Simulation summary

Compound & Symmetry & Theory & Result \\
\hline
TiNbCu & P4/nmm, #129 & WC & electronic density of states near the Fermi level (within about 0.2 eV) 0.911 states/eV per atom \\
ScTaB2 & Amm2, #38 & r2SCAN & electronic density of states near the Fermi level (within about 0.2 eV) 0.374 states/eV per atom; average Fermi velocity 4.920 10⁵ m/s; ħω_p (directional average) 4.618 eV; directionally averaged resistivity–mean free path product 12.47 10⁻¹⁶ Ω m² \\
CuGeAsSe & R3m, #160 & rVV10 & electronic density of states near the Fermi level (within about 0.2 eV) 0.170 states/eV per atom; average Fermi velocity 4.216 10⁵ m/s \\
VInO2 & R-3m, #166 & PBEsol & electronic density of states near the Fermi level (within about 0.2 eV) 0.811 states/eV per atom; average Fermi velocity 2.067 10⁵ m/s; spin polarisation near the Fermi level 83.06 %; maximum local spin moment 1.354 μB \\